Simulation summary

r2SCAN run on diamond cubic Si (#227), substitutional As dopant paired with a substitutional B dopant, charge 0, C3v symmetry, local vibrational mode: the highest of 2, 2-fold degenerate finished: isotope shift of the harmonic wavenumber (¹⁰B in place of ¹¹B at the defect's B) = 24.3 cm-1
r2SCAN run on monoclinic HfO₂ (#14), substitutional In impurity at the Hf site paired with a substitutional N impurity at the O site, charge +4, at a 3-fold site of O, C1 symmetry, local vibrational mode: the 2nd highest of 3, mainly a stretch of O-N (remark: its lab check passed, but had no case like this; the structure may be metastable in r2SCAN) finished: isotope shift of the harmonic wavenumber (¹⁵N in place of ¹⁴N at the defect's N) = -24.9 cm-1, isotope shift of the harmonic wavenumber (¹⁸O in place of ¹⁶O at an O 1.29 Å from the defect's N) = -21.8 cm-1
r2SCAN run on wurtzite GaN, substitutional In impurity at the Ga site paired with interstitial H, charge +1, Cs symmetry, local vibrational mode: the 4th highest of 6, mostly of atoms other than the defect's H, in a phonon gap (remark: its lab check passed, but had no case like this) finished: isotope shift of the harmonic wavenumber (¹⁵N in place of ¹⁴N at an N 1.03 Å from the defect's H) = -11.8 cm-1
r2SCAN run on α-quartz SiO₂ (#154), substitutional Mg impurity at the Si site paired with a substitutional N impurity at the O site, charge +1, C1 symmetry, local vibrational mode: the only one, mainly a stretch of O-N (remark: its lab check passed, but had no case like this) finished: isotope shift of the harmonic wavenumber (¹⁵N in place of ¹⁴N at the defect's N) = -26.7 cm-1, isotope shift of the harmonic wavenumber (¹⁸O in place of ¹⁶O at an O 1.26 Å from the defect's N) = -35.1 cm-1
r2SCAN run on InGaZnO4 (P2/m), Al on Zn's site next to interstitial O, Ga and Zn ordered in rows, charge -1, C1 symmetry, local vibrational mode: the highest of 5 found about its light atoms (remark: its lab check passed, but had no case like this; further local modes may be missing) finished: isotope shift of the harmonic wavenumber (¹⁸O in place of ¹⁶O at an O 1.78 Å from the defect's Al) = -3.8 cm-1
r2SCAN run on corundum (Al₂O₃), substitutional C impurity at the Al site paired with a substitutional C impurity at the O site, charge +3, C1 symmetry, local vibrational mode: the 4th highest of 4 (remark: its lab check passed, but had no case like this; the structure may be metastable in r2SCAN; may lie within the host's longitudinal optical band) finished: isotope shift of the harmonic wavenumber (¹³C in place of ¹²C at both of the defect's C) = -22.8 cm-1, isotope shift of the harmonic wavenumber (¹⁸O in place of ¹⁶O at an O 1.48 Å from the defect's C) = -7.3 cm-1
r2SCAN run on wurtzite ZnO, substitutional Mg impurity at the Zn site paired with interstitial H, charge +1, Cs symmetry, local vibrational mode: the highest of 7 found about its light atoms, mainly a stretch of O-H finished: isotope shift of the harmonic wavenumber (D in place of the defect's H) = -1007.1 cm-1, harmonic H/D wavenumber ratio (D in place of the defect's H) = 1.375, isotope shift of the harmonic wavenumber (¹⁸O in place of ¹⁶O at an O 0.97 Å from the defect's H) = -11.6 cm-1
r2SCAN run on 4H-SiC, interstitial C paired with interstitial H, 4H polytype, charge 0, Cs symmetry, local vibrational mode: the 3rd highest of 7, shared by the defect's C and H finished: isotope shift of the harmonic wavenumber (¹³C in place of ¹²C at the defect's C) = -22.8 cm-1, isotope shift of the harmonic wavenumber (¹³C in place of ¹²C at a C 1.40 Å from the defect's C) = -24.0 cm-1
r2SCAN run on ordered Hf₀.₅Zr₀.₅O₂ (#7), interstitial H paired with interstitial O, polar orthorhombic phase, Hf and Zr in alternate (001) planes, charge -3, C1 symmetry, local vibrational mode: the highest of 4 finished: isotope shift of the harmonic wavenumber (D in place of the defect's H) = -469.5 cm-1, harmonic H/D wavenumber ratio (D in place of the defect's H) = 1.399
r2SCAN run on β-Si3N4 (P63/m), C on N's site, charge -1, Cs symmetry, local vibrational mode: the only one (remark: may lie within the host's longitudinal optical band) finished: isotope shift of the harmonic wavenumber (¹³C in place of ¹²C at the defect's C) = -32.8 cm-1, isotope shift of the harmonic wavenumber (³⁰Si in place of ²⁸Si at a Si 1.73 Å from the defect's C) = -3.3 cm-1
r2SCAN run on 2H-WSe₂, substitutional O impurity at the Se site, 2H polytype, at the measured lattice, charge 0, C3v symmetry, local vibrational mode: the 2nd highest of 3, 2-fold degenerate finished: isotope shift of the harmonic wavenumber (¹⁸O in place of ¹⁶O at the defect's O) = -26.6 cm-1
r2SCAN run on cubic Sc₂O₃, substitutional Mg impurity at the Sc site paired with a substitutional N impurity at the O site, charge +2, C1 symmetry, local vibrational mode: the only one, mainly a stretch of O-N (remark: its lab check passed, but had no case like this) finished: isotope shift of the harmonic wavenumber (¹⁵N in place of ¹⁴N at the defect's N) = -25.5 cm-1, isotope shift of the harmonic wavenumber (¹⁸O in place of ¹⁶O at an O 1.27 Å from the defect's N) = -36.1 cm-1
r2SCAN run on zincblende GaP (#216), substitutional N impurity at the P site, charge 0, Td symmetry, local vibrational mode: the only one, 3-fold degenerate finished: isotope shift of the harmonic wavenumber (¹⁵N in place of ¹⁴N at the defect's N) = -14.6 cm-1
r2SCAN run on zincblende InP (#216), substitutional C impurity at the P site paired with a substitutional S impurity at the P site, charge 0, Cs symmetry, local vibrational mode: the 2nd highest of 3 finished: isotope shift of the harmonic wavenumber (¹³C in place of ¹²C at the defect's C) = -19.9 cm-1